Simulation summary

With r2SCANh, we obtain for CoCrO(PO4) (C2/c) a formation energy per atom of -2.27 eV atom⁻¹.

Calculations on EuMnO2 (P4/mmm, No. 123) with DFT (r2SCAN) yield a formation energy per atom of -2.53 eV atom⁻¹.

With DFT (r2SCAN), we obtain for IrTa3S6 (P6_3/mcm, No. 193) (no spin) a formation energy per atom of -1.06 eV atom⁻¹.

Calculations on RbF2 (I4/mmm, No. 139) with hybrid DFT (HSE06) yield a formation energy per atom of -1.81 eV atom⁻¹.

With DFT-PBE, we obtain for Cr4MnCoC2 (Pmc2_1, No. 26) a formation energy per atom of -0.07 eV atom⁻¹.

Calculations on Rb2SnAs2S6 (P-3, No. 147) with HSEsol yield a formation energy per atom of -0.69 eV atom⁻¹.

Calculations on Yb3CdIn2 (P-3m1) with DFT (r2SCAN) yield a formation energy per atom of -0.56 eV atom⁻¹.

With DFT-PBE, we obtain for ScTi2Al (I4/mmm, No. 139) a formation energy per atom of -0.17 eV atom⁻¹.

Calculations on InTaS2 (P-6m2, No. 187) with r2SCAN+rVV10 yield a formation energy per atom of -0.98 eV atom⁻¹.

With DFT (r2SCAN), we obtain for CaPtAs (I4_1md, No. 109) a formation energy per atom of -1.16 eV atom⁻¹.

With DFT (r2SCAN), we obtain for Sc2CoSn6 (Cmmm, No. 65) a formation energy per atom of -0.29 eV atom⁻¹.

With rev-vdW-DF2, we obtain for LaSbTe (P4/nmm, No. 129) a formation energy per atom of -1.30 eV atom⁻¹.

Calculations on Sb2O3 (P4_2/nmc, No. 137) with DFT (r2SCAN) yield a formation energy per atom of -1.35 eV atom⁻¹. In experiments on Sb2O3 (phase not stated), the formation enthalpy is -708.8 kJ/mol (298 K).

With r2SCAN+rVV10, we obtain for CaAlGeH (P4/nmm, No. 129) a formation energy per atom of -0.55 eV atom⁻¹.

With r2SCAN+U, we obtain for Tl2CrBr4 (Cmce, No. 64) a formation energy per atom of -0.96 eV atom⁻¹.

With DFT (r2SCAN), we obtain for AlRhF8 (C2/m, No. 12) a formation energy per atom of -2.34 eV atom⁻¹.

With DFT (r2SCAN), we obtain for Ca2Mn3Fe (C2) a formation energy per atom of 0.19 eV atom⁻¹.

Calculations on HgGa2S4 (I-4) with HSEsol yield a formation energy per atom of -0.68 eV atom⁻¹.

With DFT (r2SCAN), we obtain for Ba2NiTeO6 (R-3m) a formation energy per atom of -2.12 eV atom⁻¹.

Calculations on Ti7O10 (C2/m, No. 12) with DFT (r2SCAN) yield a formation energy per atom of -3.10 eV atom⁻¹.

With DFT-PBE, we obtain for CsRaInTe3 (Cmcm, No. 63) a formation energy per atom of -1.03 eV atom⁻¹.

With DFT (r2SCAN), we obtain for Cs2YAlF6 (Fm-3m) a formation energy per atom of -3.18 eV atom⁻¹.

With DFT (r2SCAN), we obtain for calcite-type FeBO3 a formation energy per atom of -2.12 eV atom⁻¹.

With DFT (r2SCAN), we obtain for La2GaSi2 (Immm, No. 71) a formation energy per atom of -0.63 eV atom⁻¹.